Calculated properties

ZrSe$_{4}$ [P2$_{1}$/m, no. 11]; r²SCAN+rVV10; E$_{f}$ -1.0 eV/atom
ordered Sc$_{0.75}$Al$_{0.25}$N [R$\bar{3}$m, no. 166]; HSE06; calculated E$_{gap}$ 1.3 eV
CoFe$_{3}$In$_{3}$O$_{10}$ [R3m, no. 160]; r²SCAN+U; D$_{calc}$ 6.02 g/cm³; energy above the lowest-energy combination of other phases 20 meV per atom
ordered In$_{0.5}$Al$_{0.5}$N [P3m1, no. 156], nonmagnetic calculation; r²SCAN+rVV10; D$_{calc}$ 5.49 g/cm³; crystal binding energy relative to isolated atoms 4.78 eV/atom